Calculated properties

a bilayer of α-In2Se3-type Al2Te3 (fourfold side down) with its upper layer shifted 7/12 of the cell's long diagonal from AbBcA AbBcA stacking, sites lettered from the bottom, anions in capitals, AbBcA BcCaB is at 1/3 by r²SCAN+rVV10 (remark: not checked against measurements; rough, as the gap is nearly or fully closed) → energy relative to the AbBcA BcCaB stacking 13.11 meV per unit cell, spacing of the atomic planes bounding the van der Waals gap 3.652 Å, electrostatic potential of the top vacuum region relative to the bottom one -2514.7 mV
bilayer of α-In2Se3-type In2Te3 (fourfold side down) with its upper layer shifted 5/12 of the cell's long diagonal from AbBcA AbBcA stacking, sites lettered from the bottom, anions in capitals, AbBcA BcCaB is at 1/3 by r²SCAN+rVV10 (remark: not checked against measurements; rough, as the gap is nearly or fully closed; a layer's own planes slip at some shifts, so it may keep its form only by symmetry) → energy relative to the AbBcA BcCaB stacking 12.92 meV per unit cell, spacing of the atomic planes bounding the van der Waals gap 3.324 Å, electrostatic potential of the top vacuum region relative to the bottom one -1852.5 mV